Calculated properties

formula	symmetry	system	functional	calculated electronic band gap [eV]	lab value
trititanium aluminide	Pm-3n	cell parameters taken from V3Al	HISS	0.00	unstrained Ti3Al (P63/mmc): band gap = 0 eV (metallic, no gap)